Calculated properties

Calculations on the (100) surface of CuIn2AsTe2 in I-4m2 (8.7 Å film) with r²SCAN yield an IP of 4.4 eV.

With HSE06, we obtain for a Cr-on-Mo substitution (Cr_Mo) in Zr3MoSi2 (zirconium molybdenum silicide) in No. 26 (1-in-4 replacement) a mean density of states in a window of roughly ±0.4 eV centred on E_F of 0.461 states/eV per atom, a spin polarisation in the vicinity of the Fermi level of 0.45 %, a net spin magnetic moment per cell of 0.114 μ_B and a largest on-site spin moment of 3.419 μ_B.

Calculations on an intermetallic Mg6Ir2Ag(0001) slab in No. 164 (8.5-Å-thick slab) with PBEsol yield a calculated VBM–CBM gap of 0.0 eV.

With r2SCAN+rVV10, we obtain for Ru substituting for Hf in 1T-HfTe2 in P-3m1 (1 in 9) a substitutional energy of 3.1 eV.